Simulation summary

At the r2SCAN with spin–orbit coupling level, C5H2N4 [Pca21] shows a valence-band spin splitting of 0.00 meV and a CB spin splitting of 0.00 meV. According to r2SCAN shifted to the HSE06 gap with spin–orbit coupling, PbGaCl3 [C2/m] has a refractive index at 589 nm in a direction 6° from the a axis of 2.19, a refractive index for 589 nm light polarised parallel to the b-axis of 2.21 and a refractive index at 589 nm approximately along c* of 2.24. At the r2SCAN+rVV10 level, Tl2SnTe5 [I4/mcm] shows a 400–700 nm absorption cross section per volume of a sphere in water in the small-particle limit of 11 μm²/μm³ and a 700–1350 nm absorption cross section per volume of a sphere in water in the small-particle limit of 3.3 μm²/μm³. At the r2SCAN+U+rVV10 level, C12H24Ca2CoN6O24 [P-1] shows a DOS effective mass m_d* of the conduction band of 10 m₀, a conduction band effective density of states N_c at room temperature of 8.3e+20 cm⁻³, a spacing of the two lowest conduction bands in the spin channel of the CBM of 0.07 eV, a separation between the spin-up and spin-down conduction band minima of 0.02 eV, a hole density-of-states effective mass of 8.8 m₀ and an effective DOS N_v (T = 300 K) of 6.5e+20 cm⁻³. At the DFT (r2SCAN) level, LaPt2CuGa2 [Cmmm] shows an energy width ΔE of the hyperbolic window of 0.00 eV and an average imaginary part of the interband relative permittivity (800–2500 nm) of 34. At the DFT (r2SCAN) level, Y2IrZn [Amm2] shows a density of states at the Fermi energy including spin-orbit interaction of 0.65 per eV per atom and a cohesive energy including spin-orbit coupling of 4.66 eV per atom. According to DFT (r2SCAN), HfSe [I41md] has a shear elastic modulus of 81.9 GPa, a Young's modulus of 205 GPa, a Poisson's ratio σ of 0.25, a ρ_calc of 11 g/cm3, a bulk modulus of elasticity of 137 GPa and a universal anisotropy of 0.36. According to r2SCAN+rVV10, Nb2PdSe2S4 [C2/m] has a B/G ratio of 1.91, a longitudinal sound velocity v_L of 3.87 km s⁻¹, a speed of sound (transverse waves) of 2.15 km s⁻¹, an average sound speed v_avg of 2.39 km s⁻¹, a Debye temperature of 261 K and an amorphous limit of the lattice thermal conductivity of 0.61 W m-1 K-1. At the DFT (r2SCAN) level, NbMnP2 [Pnma] shows an atomic volume of 15 Å3/atom. At the r2SCAN+rVV10 level, TaSe3 [Pmmn] shows an interband imaginary permittivity ε″ at 0.5 eV of 7.6, an interband imaginary permittivity ε″ at 0.75 eV of 5.1, an interband imaginary permittivity ε″ at 1 eV of 9.7, an interband imaginary permittivity ε″ at 1.25 eV of 9.7, an interband imaginary permittivity ε″ at 1.5 eV of 7.1 and an interband imaginary permittivity ε″ at 2 eV of 9.4. According to r2SCAN+rVV10, SrCaAuAs [F-43m] has an average Sr Bader charge of 1.38 e, an average Ca Bader charge of 1.42 e, an average Au Bader charge of -1.15 e and an average As Bader charge of -1.65 e. According to DFT (r2SCAN), Cu4ZnSi [Cmcm] has a density of states at the Fermi level of 0.32 per eV per atom. According to DFT (r2SCAN), CrPd15Sb4 [P4/mmm] has a Sb 5p orbital occupancy per atom of 3.0 and a barycentre of the filled part of the Sb 5p band referenced to the Fermi energy of -5.04 eV. According to DFT (r2SCAN), Sc6Sn2As [P-62m] has a reflectance (λ = 450 nm) of 41 %, a reflectance (λ = 550 nm) of 45 %, a reflectance (λ = 633 nm) of 47 % and a reflectance (λ = 650 nm) of 47 %. At the DFT (r2SCAN) level, PbPtTeO6 [P-31c] shows a B/G ratio of 2.42, a longitudinal sound velocity v_L of 4.63 km s⁻¹, a speed of sound (transverse waves) of 2.39 km s⁻¹, an average sound speed v_avg of 2.68 km s⁻¹, a Debye temperature of 327 K and an amorphous limit of the lattice thermal conductivity of 0.88 W m-1 K-1. According to r2SCAN+rVV10, RbAgBr6 [P-1] has a calculated E_g^dir of 1.22 eV.